Computed values

Within Tersoff (force field), wurtzite BeO [No. 186] (shear strain of +1.8% between the [11-20] and [0001] directions) is found to have an energy relative to the unstrained cell of 1.227 meV/atom and a shear stress of 2.963 GPa.
InAl2NP2 [No. 119] (under uniaxial strain of -4.5% in the [001] direction) was studied in WC, where its energy relative to the unstrained cell equals 6.697 meV/atom and its uniaxial stress, positive in tension equals -2.571 GPa.
Within PBEsol+D3, Cs2MgH4 [I4/mmm] (+2.4% biaxial strain in the (100) plane, other dimensions held) is found to have an energy relative to the unstrained cell of 2.959 meV/atom and a mean in-plane stress, positive in tension of 0.999 GPa.
the Ba-Y-Li-Ag compound Ba2Y2LiAg3 [No. 107] (under uniaxial strain of -0.5% in the [001] direction) was studied in MACE-MPA-0 (machine-learned potential), where its energy relative to the unstrained cell equals 0.100 meV/atom and its uniaxial stress, positive in tension equals -0.225 GPa.
Within r2SCAN, ScAlCO [No. 186] (under uniaxial strain of +0.8% in the [1-100] direction) is found to have an energy relative to the unstrained cell of 0.692 meV/atom and a uniaxial stress, positive in tension of 2.534 GPa.
Sn3Pb3S2Se4 [No. 5] (+1% (010) biaxial strain) was studied in N12, where its energy relative to the unstrained cell equals 1.231 meV/atom and its mean in-plane stress, positive in tension equals 0.821 GPa.
Within MACE-MPA-0 (machine-learned potential), the sodium bismuth hafnium oxide NaBiHf2O6 [No. 146] (under uniaxial strain of +1% in the [11-20] direction) is found to have an energy relative to the unstrained cell of 0.781 meV/atom and a uniaxial stress, positive in tension of 1.829 GPa.
the magnesium cadmium oxide MgCdO2 [No. 166] (+2% (0001) biaxial strain) was studied in PET-OMat-S (machine-learned potential), where its energy relative to the unstrained cell equals 7.096 meV/atom and its mean in-plane stress, positive in tension equals 4.708 GPa.
alpha-Al4SiC4 (under uniaxial strain of +1% in the [1-100] direction) was studied in AM05, where its energy relative to the unstrained cell equals 1.081 meV/atom and its uniaxial stress, positive in tension equals 3.122 GPa.
InGa2AlSb4 [I-4] (+2% uniaxial strain along [110]) was studied in r2SCAN, where its energy relative to the unstrained cell equals 2.937 meV/atom and its uniaxial stress, positive in tension equals 1.526 GPa.
chalcopyrite CuInS2 [No. 122] (-2% (100) biaxial strain) was studied in WC, where its energy relative to the unstrained cell equals 4.115 meV/atom and its mean in-plane stress, positive in tension equals -1.524 GPa.
Within PET-OMAD-S (machine-learned potential), Mg6SSe2Te3 [No. 6] (-2.4% (100) biaxial strain) is found to have an energy relative to the unstrained cell of 6.004 meV/atom and a mean in-plane stress, positive in tension of -1.390 GPa.
stannite Cu2ZnSiTe4 [No. 121] (under uniaxial strain of -1.5% in the [110] direction) was studied in PET-OMAD-S (machine-learned potential), where its energy relative to the unstrained cell equals 1.180 meV/atom and its uniaxial stress, positive in tension equals -0.956 GPa.
TiMoS2Te2 [No. 156] (shear strain of +3% between the [11-20] and [0001] directions) was studied in HSE06+D3(BJ), where its energy relative to the unstrained cell equals 1.102 meV/atom and its shear stress equals 0.543 GPa.
the cadmium zinc telluride CdZnTe2 [No. 26] (shear strain of +4.5% between the [100] and [001] directions) was studied in PET-MAD-S 1.6 (machine-learned potential), where its energy relative to the unstrained cell equals 2.728 meV/atom and its shear stress equals 0.619 GPa.
Cu2CdSnSSe3 [No. 8] (uniaxial strain ∥ [010]: +3%, transverse dimensions constant) was studied in LDA, where its energy relative to the unstrained cell equals 6.688 meV/atom and its uniaxial stress, positive in tension equals 3.306 GPa.
Within rigid-ion Morse (force field), ZnTiO3 [Cmc21] (-1.5% uniaxial strain along [010]) (remark: doubtful: it relaxed to a cell whose proportions differ from the given one's by over 8%) is found to have an energy relative to the unstrained cell of 1.748 meV/atom and a uniaxial stress, positive in tension of -3.620 GPa.
Within rigid-ion Morse (force field), triclinic CaGe2O5 (-2% (100) biaxial strain) (remark: doubtful) is found to have an energy relative to the unstrained cell of 8.849 meV/atom and a mean in-plane stress, positive in tension of -6.074 GPa.
rhombohedral Sb2Te3 [No. 166] (shear strain of +1.2% between the [1-100] and [11-20] directions) was studied in rVV10, where its energy relative to the unstrained cell equals 0.395 meV/atom and its shear stress equals 0.309 GPa.
CsCl-type PdAl (+2.4% (001) biaxial strain) was studied in EAM (force field), where its energy relative to the unstrained cell equals -12.14 meV/atom and its mean in-plane stress, positive in tension equals -3.705 GPa.
stannite CuZn2InS4 [I-42m] (+2.4% uniaxial strain along [110], other dimensions held) was studied in r2SCAN, where its energy relative to the unstrained cell equals 4.466 meV/atom and its uniaxial stress, positive in tension equals 2.879 GPa.
Within r2SCAN, the gallium aluminum antimonide Ga2AlSb3 [No. 119] (uniaxial strain ∥ [100]: +3.6%, transverse dimensions constant) is found to have an energy relative to the unstrained cell of 11.36 meV/atom and a uniaxial stress, positive in tension of 3.414 GPa.
the aluminum antimonide AlSb (+2% (111) biaxial strain) was studied in PET-OMat-S+D3(BJ) (machine-learned potential), where its energy relative to the unstrained cell equals 8.237 meV/atom and its mean in-plane stress, positive in tension equals 2.206 GPa.
L12 VPd3 (uniaxial strain ∥ [111]: +2.25%, transverse dimensions constant) was studied in MEAM (force field) (remark: not the ground state), where its energy relative to the unstrained cell equals 7.330 meV/atom and its uniaxial stress, positive in tension equals 6.954 GPa.
Within PET-MAD-S 1.6 (machine-learned potential), MgZnO2 [R3m] (+2% biaxial strain in the (0001) plane, other dimensions held) is found to have an energy relative to the unstrained cell of 9.477 meV/atom and a mean in-plane stress, positive in tension of 6.085 GPa.
Within MACE-MPA-0 (machine-learned potential), Cd4SSe2Te [No. 160] (-2% (10-10) biaxial strain) is found to have an energy relative to the unstrained cell of 4.564 meV/atom and a mean in-plane stress, positive in tension of -1.192 GPa.
half-Heusler TiPtGe [F-43m] (+1.6% biaxial strain in the (001) plane) was studied in PET-OMat-S (machine-learned potential), where its energy relative to the unstrained cell equals 4.663 meV/atom and its mean in-plane stress, positive in tension equals 2.639 GPa.
C [No. 166] (shear strain of +2.4% between the [1-100] and [0001] directions) was studied in rVV10 (remark: doubtful: the cell may not be fully relaxed), where its energy relative to the unstrained cell equals -0.040 meV/atom and its shear stress equals -0.039 GPa.
Within r²SCAN+D3(BJ), 2H-WS2 [P63/mmc] (+2% uniaxial strain along [11-20]) is found to have an energy relative to the unstrained cell of 5.052 meV/atom and a uniaxial stress, positive in tension of 4.495 GPa.
Within rVV10, ZrSn2S4Se2 [Cm] (+1.5% biaxial strain in the (010) plane) is found to have an energy relative to the unstrained cell of 2.285 meV/atom and a mean in-plane stress, positive in tension of 0.953 GPa.
Within HSE06, In3Al2P2Sb3 [No. 160] (under uniaxial strain of +3% in the [1-100] direction) is found to have an energy relative to the unstrained cell of 5.967 meV/atom and a uniaxial stress, positive in tension of 2.209 GPa.
Tl2ZrF6 [P-3m1] (+2% biaxial strain in the (0001) plane) was studied in PBEsol, where its energy relative to the unstrained cell equals 1.906 meV/atom and its mean in-plane stress, positive in tension equals 0.866 GPa.